2H-YCuO2
functional: r2SCAN
formation energy per atom: -2.59 eV/atom

anti-K2NiF4-type Ca4Sb2O
functional: r2SCAN
density ρ: 3.90 g/cm^3
E_compound − E_competing phases: -71 meV atom⁻¹
cohesive energy per atom: 4.18 eV/atom